With r2SCAN, we obtain for NbFeP (Pnma) a shear modulus of 150 GPa and a Young's modulus of 379 GPa. Calculations on Ag2PbHgSe3S (Cm, monoclinic) with r2SCAN+rVV10 yield a shear modulus of 10 GPa and a Young's modulus of 28 GPa. Calculations on V6GeAs (Pm-3, cubic) with r2SCAN yield a shear modulus of 99 GPa and a Young's modulus of 256 GPa. With r2SCAN, we obtain for Nb2Be3Al (P63/mmc) a shear modulus of 123 GPa and a Young's modulus of 294 GPa.